HSE06 run on cubic magnesium monoxide [Fm-3m], Mg vacancy defect, charge -1, spin 1/2, about C4v symmetry, nucleus: O with 5 Mg at 2.14 to 2.22 Å, with the most spin (remark: HSE06, which gave the structure, may spread the hole too far) finished: Np↑ − Np↓ in the atom's PAW sphere = 0.613 electrons
optB88-vdW//rev-vdW-DF2 run on reaction of adsorbed Si3H8 with adsorbed Br to form adsorbed SiH3SiH2SiH2 and adsorbed HBr on the Si-terminated (110) facet of Mo3Si (remark: not checked against measurements; an adsorbate has partly split) finished: reaction energy relative to isolated adsorbed species, without coadsorbate interactions = 0.99 eV